bare RuAl (110) substrate, surface Ru atom (bonded to H, 6 Al and 4 Ru, and to S of the adsorbate; 0.2 Å above the adsorbate-free surface's top heavy atom) beside reacted EtSH (split into C2H5S (on Ru) and H (on Ru)), at a coverage of 1.00/nm² by RPBE ΔSCF on r2SCAN+rVV10 geometries (remark: its lab check passed, but had no case like this; other products may be lower) => Ru 3d5/2 binding energy shift relative to the substrate peak 0.42 eV